Computed values

Formula & Space group & Case & Theory & Remark & Result \\
\hline
sapphire (aluminum(III) oxide) & - & As$_{O}$ center, uncharged, spin magnetic moment 1 μ$_B$ & r²SCAN & - & on-site force constant of As (softest direction) 9.9 eV/Å²; on-site force constant of As (intermediate direction) 29.7 eV/Å²; on-site force constant of As (stiffest direction) 41.7 eV/Å² \\
amorphous In-Ga oxide (In:Ga = 1:2) & - & In atom (bonded to 5 O; 2.86 Å from the defect) at interstitial H (charge +1; as a hydroxyl; nearest metals Ga at 2.2 Å, Ga at 2.4 Å, Ga at 2.5 Å, In at 2.9 Å and Ga at 3.3 Å) & r²SCAN & such values missed their lab check, which had only other elements; a learned potential made the glass & quadrupole coupling C_Q of ¹¹⁵In 132 MHz; field-gradient asymmetry η 0.77 \\
Mg occupying an interfacial Si site in the coincidence-matched Si-terminated CoSi$_2$(111)/N-terminated WC-type TaN(0001) heterostructure & - & lowest-energy site, one solute atom per 0.86 nm², 7:12 surface unit cell match, twist angle 10.9°, TaN strain -2.2% and -2.2% & r²SCAN & an idealized interface, with no sites tried inside the TaN; a lower structure may exist; the clean interface may be only metastable & shortest Mg-N distance from the solute 1.98 Å; shortest Mg-Co distance from the solute 2.44 Å; shortest Mg-Si distance from the solute 2.64 Å; Bader charge of the Mg solute 1.67 e; Voronoi volume of the Mg solute 11.4 Å³ \\
gas-phase insertion reaction of SiHCl with AlF$_3$ giving Al(SiHClF)F$_2$ & - & - & transition-state theory with Eckart tunneling on PBE0-D3(BJ)//ωB97X-D3(BJ) & the same calculation in ωB97M-V missed its lab check on rates; in ωB97M-V at 300 °C it's limited by collisions, so only an upper bound; overstated, as the saddle lies below the reactants; may be far slower at low pressure & log10 of the rate constant in cm³ molecule⁻¹ s⁻¹ (100 °C, high-pressure limit) -9.4; log10 of the rate constant in cm³ molecule⁻¹ s⁻¹ (200 °C, high-pressure limit) -9.4; log10 of the rate constant in cm³ molecule⁻¹ s⁻¹ (300 °C, high-pressure limit) -9.3; log10 of the rate constant in cm³ molecule⁻¹ s⁻¹ (400 °C, high-pressure limit) -9.3 \\
O interstitial near the amorphous Al$_2$O$_3$/amorphous In$_3$GaZn$_2$O$_8$ interface & - & interface 1, 2.3 Å deep in a-Al$_2$O$_3$, charge +2 bonded to 2 O, charge -2 bonded to 1 Al + 1 In + 1 Zn & HSE06 & one site in one model; a metastable level; the defect moves or rebonds away from this site; its depth differs with its charge; this method missed its lab check & transition level above valence band of amorphous In3GaZn2O8 (0/-1) 1.93 eV; transition level below conduction band of amorphous In3GaZn2O8 (0/-1) 0.33 eV; transition level above valence band of amorphous Al2O3 (0/-1) 1.76 eV; transition level below conduction band of amorphous Al2O3 (0/-1) 3.68 eV \\
the gas-phase abstraction Sc(acac)3 + H → Sc(CH3C(O)CHC(CH2)O)(acac)2 + H2 & - & acac: acetylacetonate & ωB97M-V//ωB97X-D3(BJ) & this method missed its lab check on transition metals' reaction enthalpies & reaction enthalpy at 298 K -36.5 kJ/mol; Gibbs energy of reaction at 100 °C and 1 bar -47.5 kJ/mol; Gibbs energy of reaction at 200 °C and 1 bar -50.8 kJ/mol; Gibbs energy of reaction at 300 °C and 1 bar -54.3 kJ/mol; Gibbs energy of reaction at 400 °C and 1 bar -57.9 kJ/mol \\
N2H4 adsorbed on bare GaAs(110) & - & coverage 0.74 per nm², intact & r2SCAN+rVV10 & - & shortest bond from adsorbate N to surface Ga 2.10 Å; largest change in N-H bond length on adsorption 0.014 Å; largest change in N-N bond length on adsorption 0.005 Å \\
wz-GaN:Ca,Si with 8.33% Ca and 8.33% Si as percentages of all cation sites & - & Ga$_{40}$Ca$_4$Si$_4$N$_{48}$ SQS (one configuration), (0001) film strained biaxially by +2%, homogeneous +P to -P or reverse switching through the layered hexagonal structure & r²SCAN & not checked against measurements & switching barrier 449.2 meV per formula unit; energy of the reversed state relative to the start, with the dopants left in place 1.4 meV per formula unit; spontaneous polarization (half the charge switched along c) 124.6 μC/cm² \\
reaction Ir(Me-amd)(CO)2* → Ir(Me-amd)(CO)* + CO* on Ir(111) precovered with 11.2 Al per nm² & - & 1.61 nm² cell, Me-amd: N,N'-dimethylacetamidinate & harmonic transition-state theory on r2SCAN+rVV10//rev-vdW-DF2 & the same calculation in rev-vdW-DF2 missed its lab check on clean surfaces' barriers; the surface itself rearranges; an adsorbed state may be short-lived; the barrier may be far too high, as the path may not begin at the reactant's lowest pose; the search may have missed a lower arrangement of the layer; may be too fast, as any rise to the separated fragments isn't counted & log10 of the forward rate constant in s⁻¹ (200 °C) -6.1; log10 of the forward rate constant in s⁻¹ (300 °C) -2.6; log10 of the forward rate constant in s⁻¹ (400 °C) -0.1 \\
tetragonal niobium trialuminide & I4/mmm & Bi$_{Nb}$ center & r²SCAN & - & Bader charge of Bi -0.71 e; magnetic moment of Bi 0 μB; relaxation volume 18.4 Å³; shortest Bi-Al distance 2.82 Å \\
α-cristobalite SiO2(101) with 4.9 single silanols per nm² & - & O atom (in C4H10O2Sb; bonded to C and Sb; accepting an H bond from O) of the adsorbed product of the step O-H* + Sb(OEt)3 → O-Sb(OEt)2* + EtOH, coverage 0.61 per nm² & r2SCAN+rVV10 & the product may have lower forms & bond length O-C 1.44 Å; bond length O-Sb 1.98 Å; hydrogen-bond length from H to its acceptor (accepted from O) 1.65 Å; height above the adsorbate-free surface's top heavy atom 1.4 Å \\
amorphous In-Zn oxide (In:Zn = 1:1) & - & In atom (bonded to 4 O; to 5 O without the defect; 2.65 Å from the defect) at an O vacancy (charge 0; the missing O was bonded to 3 In; nearest metals In at 2.0 Å, In at 2.3 Å, In at 2.6 Å, Zn at 3.2 Å and Zn at 3.3 Å) & LAK on r2SCAN geometries & such values missed their lab check, which had only other elements; a learned potential made the glass; it may ionize in a larger cell & quadrupole coupling C_Q of ¹¹⁵In -114 MHz \\
clean Si(111)-2×2 adatom surface & - & reaction PH2C(CH3)3(g) → PHC(CH3)3* + H* (dissociative adsorption; PHC(CH3)3 goes to the Si rest atom and H to the Si adatom) at an adatom and the nearest rest atom (bare Si and bare Si), 1.54 nm² surface cell & r2SCAN+rVV10 & - & zero-point correction to the transition-state energy (relative to the separated reactants) -0.07 eV; zero-point correction to the reaction energy (from the separated reactants to the product) 0.01 eV \\
reaction Ru(CH3)Cp(CO)2* → RuCp(CO)2* + CH3* on Ru(0001) precovered with 1.9 (Cp) per nm² & - & surface cell area 1.59 nm² & r2SCAN+rVV10//rev-vdW-DF2 & the same calculation in rev-vdW-DF2 missed its lab check on clean surfaces' barriers; the clean surface's value is doubtful & energy of the transition state less that on the clean surface, both relative to the gas 0.17 eV \\
a bilayer of SnSSe (Se-Sn-S from the bottom) on SnS2 in AbC AcB stacking & - & sites lettered from the bottom, anions in capitals, strained to a common lattice & rev-vdW-DF2 with spin-orbit coupling & not checked against measurements & valence band maximum relative to the vacuum above (at Γ) -6.247 eV; share of the valence band maximum on layer 1 from the bottom 0.00 %; share of the valence band maximum on layer 2 from the bottom 100 %; conduction band minimum relative to the vacuum above (at M) -5.774 eV; share of the conduction band minimum on layer 1 from the bottom 62 %; share of the conduction band minimum on layer 2 from the bottom 38 % \\
β-Si3N4 & P63/m & Si on N's site next to Ti on Si's site, charge 0, spin 1/2, on the N site with 3 Si at a mean 1.73 Å, about Cs symmetry, nucleus: Ti with 4 N at 2.15 to 2.52 Å and 1 Si at 2.32 Å, part of the defect and with the most spin & DD-PBE0 on HSE06 geometries & transition-metal guests' couplings missed their lab check; the orbital term is left out, and may be large & axial ⁴⁷Ti hyperfine coupling b (A∥ = a + 2b) 12.4 MHz \\